Computed values

A neutral vacancy on the gallium sublattice in trigonal Ga₆Y₂La (P3̄1m) (27-atom cell) was studied in MGGAC, where its electronic DOS in a window of about ±0.4 eV centered on the Fermi energy equals 0.470 states/eV per atom.